When rock-salt zinc oxide is calculated with PET-OMat-S (machine-learned potential), the shear modulus (Hill average) is 56.61 GPa, the Young's modulus (Hill average) is 151.9 GPa, the elastic constant C11 is 250.6 GPa, the elastic constant C12 is 122.1 GPa, the elastic constant C13 is 107.5 GPa and the elastic constant C33 is 265.9 GPa. Measurements on ZnO (P63mc) find a shear modulus of 47 GPa and a Young's modulus of 124 GPa (298 K). We ran PET-MAD-S 1.6 (machine-learned potential) on TaZrSi2 (space group Cmmm, No. 65) and found that its shear modulus (Hill average) is 37.69 GPa, its Young's modulus (Hill average) is 103.2 GPa, its Poisson's ratio (Hill average) is 0.369, its longitudinal speed of sound in a polycrystal is 4.761 km/s, its transverse speed of sound in a polycrystal is 2.167 km/s and its elastic Debye temperature is 282.9 K. When TiHfCr2N4 (space group P2/m, No. 10) is calculated with PET-OMat-S (machine-learned potential), the shear modulus (Hill average) is 149.4 GPa, the Young's modulus (Hill average) is 373.7 GPa, the Poisson's ratio (Hill average) is 0.251, the longitudinal speed of sound in a polycrystal is 7.377 km/s, the transverse speed of sound in a polycrystal is 4.254 km/s and the elastic Debye temperature is 659.0 K. When ScSbSe2Te (space group R3m) is calculated with PBE+D3(BJ), the shear modulus (Hill average) is 27.30 GPa, the Young's modulus (Hill average) is 67.69 GPa, the elastic constant C11 is 89.07 GPa, the elastic constant C12 is 24.19 GPa and the elastic constant C13 is 24.40 GPa.